Calculated properties

amorphous In-Ga-Zn oxide (In:Ga:Zn = 2:3:1), Ga atom (bonded to 4 O at 1.84 to 1.95 Å), defect-free, quenched sample 6 by LAK on r²SCAN geometries (remark: such values missed their lab check; a learned potential made the glass) => ⁷¹Ga C_Q 17.4 MHz
Ge-I, P-vacancy complex (PGe–VGe), lowest-energy configuration for each charge state by DFT (r2SCAN) => defect relaxation volume for q = 0 -20.1 Å3, minimum dE_f/dε over defect orientations for biaxial tensile strain in the (001) plane, charge state 0 91 meV/%, (dE_f/dε_∥)_max over orientations, (001) biaxial strain, tension positive, q = 0 171 meV/%, dE_f/dε for uniaxial stress ∥ [110] (ε > 0 in tension, q = 0, min. over orientations) -1 meV/%, strain sensitivity of the defect formation energy under [110] uniaxial tensile stress, signed maximum over orientations (q = 0) 169 meV/%
hexagonal Os (No. 194), interstitial N (N_i) diffusion, along [001], the fastest diffusion direction, p(NH3) = p(H2) = 1 bar, assuming a dilute solution and no compound formation by r²SCAN+rVV10 + harmonic transition-state theory on rescaled r²SCAN geometries and vibrations (remark: the same calculation in r2SCAN missed its lab check on diffusivities; reaching this path from the most stable site may cost more) => log10 permeability in atoms/(m·s) at 100 °C -45.0, log10 permeability in atoms/(m·s) at 400 °C -14.5, log10 permeability in atoms/(m·s) at 800 °C -0.1
amorphous oxide of In and Ga in the atomic ratio 1:5, nearest metal to an H on metal at an O vacancy holding one H (charge +1) by HSE06 ΔSCF on r²SCAN geometries (remark: not checked against measurements; a learned potential made the glass; without the cell's charged background, about 0.2 eV higher per unit of positive charge; some sites aren't minima in HSE06; some sites include a lasting rearrangement of the glass) => Ga 2p core-level shift (CLS) averaged over 24 Ga sites and referenced to the mean Ga binding energy in the defect-free film 0.09 eV, lowest Ga 2p chemical shift from the mean gallium binding energy in the defect-free film (24 sites where the atom is gallium) -0.51 eV, maximum ΔE_B(Ga 2p) over 24 Ga-occupied sites, referenced to the mean for Ga in the defect-free film 0.82 eV, ΔBE(Ga 2p) vs. the defect-free film's Ga mean, avg. of the 16 sites bonded to 3 O + 1 H 0.09 eV, ΔBE(Ga 2p) vs. the defect-free film's Ga mean, avg. of the 8 sites bonded to 4 O + 1 H 0.10 eV
amorphous oxide of Ga and Zn in the atomic ratio 1:5, O atom (bonded to 4 Zn; 2.77 Å from the defect) at interstitial H (charge -1; as a hydroxyl; nearest metals Zn at 2.2 Å, Zn at 2.4 Å, Zn at 2.4 Å, Zn at 2.4 Å and Zn at 2.8 Å) by DFT (r2SCAN) (remark: not checked against measurements; a learned potential made the glass; it may ionize in a larger cell; metals trap two of the electrons, and in HSE06 such forms are almost never as stable as charge +1; includes a lasting rearrangement of the glass; without the cell's charged background, about 0.2 eV higher per unit of positive charge; with the core hole its sign may differ) => initial-state O 1s core-level shift (CLS) from the mean O binding energy in the defect-free film -0.26 eV, ΔE_B(O 1s, initial state) with respect to the same site in the defect-free cell -0.39 eV
Si–Ge bond scission in SiH(GeH3)2-GeH3, a molecular model of SiGe, via acidic hydrolysis with H3O⁺ in water, adduct-free direct pathway, 1 M etchant, 3 added explicit waters by ωB97M-V/SMD//B3LYP-D4 (remark: this method missed its lab check; the change with temperature is unreliable; probably too high, as the hydronium must stay beside the bond; ωB97M-V's barriers for Ge and SiGe are far above those from measured etch rates) => maximum Gibbs energy rise from the reactants or any minimum to a later transition state at 80 °C 182.1 kJ/mol, log10 of the Eyring rate constant per bond (s⁻¹) at 80 °C and 1 M etchant -14.1, maximum Gibbs energy rise from the reactants or any minimum to a later transition state at 160 °C 198.3 kJ/mol, log10 of the Eyring rate constant per bond (s⁻¹) at 160 °C and 1 M etchant -11.0
interstitial oxygen just below the aluminum-terminated (100) surface of RuAl, 7 O* per cell, areal density 9.8 nm⁻², weakest-binding one moved to its minimum-energy site 2.15–4.3 Å under the surface, other O* staying adsorbed by r²SCAN+rVV10 on rescaled rev-vdW-DF2 geometries (remark: the same calculation in rev-vdW-DF2 missed its lab check on pure metals; the layer reconstructs the surface, and other reconstructions may be lower) => ΔE vs. O(ads) 2.68 eV
amorphous oxide of In and Ga in the atomic ratio 1:2, O atom (bonded to 3 In; 3.09 Å from the defect) at interstitial H (charge +1; as a hydroxyl; nearest metals Ga at 2.3 Å, Ga at 2.4 Å, In at 2.5 Å, Ga at 3.0 Å and In at 3.0 Å) by LAK on r²SCAN geometries (remark: such values missed their lab check; a learned potential made the glass) => electric quadrupole coupling constant C_Q of the O-17 nucleus 4.68 MHz
surface step NH3* + Cl* → NH2* + HCl* on the Al/Cu-terminated (001) surface of η2-CuAl, indexed with b < c < a by harmonic transition-state theory on optB88-vdW//rev-vdW-DF2 (remark: the same calculation in rev-vdW-DF2 missed its lab check on barriers; a lower minimum lies just before the saddle) => log10 of the forward reaction rate per site in s⁻¹ at unit coverages and 200 °C -5.0, log10 of the forward reaction rate per site in s⁻¹ at unit coverages and 300 °C -1.9, log10 of the forward reaction rate per site in s⁻¹ at unit coverages and 400 °C 0.2
amorphous oxide of In and Zn in the atomic ratio 5:1, In atom (neighbours O at 2.04, 2.11, 2.23 and 2.25 Å; H at 1.89 Å; nearest metal In at 3.08 Å; 1.89 Å from the defect) at interstitial H (charge -1; as H on metal; nearest metals In at 1.9 Å, In at 2.0 Å, In at 2.9 Å, Zn at 3.1 Å and Zn at 3.4 Å) by LAK on r²SCAN geometries (remark: such values missed their lab check, which had only other elements; a learned potential made the glass; usually not the lowest form at this charge) => ¹¹⁵In quadrupole coupling C_Q (eQV_zz/h) 280 MHz, electric field gradient asymmetry parameter 0.55
near-interface V_O–N defect in the Al2O3/In0.5Ga0.5As(110) stack, interface 1: top In0.5Ga0.5As(110) face/a-Al2O3, site 0.3 Å into the Al2O3 by DFT (r2SCAN) (remark: one site in one model; includes a wider rearrangement of the stack; not checked against measurements) => passivation energy ΔE_pass w.r.t. molecular N2 at E_F − E_VBM = E_g/2 in In0.5Ga0.5As (< 0 if exothermic) -0.95 eV, NH3-based passivation reaction energy with 3/2 H2 by-product (negative if exothermic), Fermi energy at mid-gap of In0.5Ga0.5As 0.04 eV
amorphous-phase InGaZnO4, In atom (with a share of the trapped electrons; neighbours O at 2.04, 2.20, 2.23 and 2.37 Å; nearest metal Zn at 2.94 Å; 2.05 Å from the defect) at an O vacancy holding one H (charge -1; as H on metal; the missing O was bonded to 3 In and 1 Zn; nearest metals In at 1.7 Å, Zn at 1.7 Å, In at 2.1 Å, In at 2.5 Å and Ga at 3.6 Å) by LAK on r²SCAN geometries (remark: such values missed their lab check, which had only other elements; a learned potential made the glass; it may ionize in a larger cell; metals trap two of the electrons, and in HSE06 such forms are almost never as stable as charge +1) => ¹¹⁵In quadrupole coupling C_Q (eQV_zz/h) -292 MHz, electric field gradient asymmetry parameter 0.27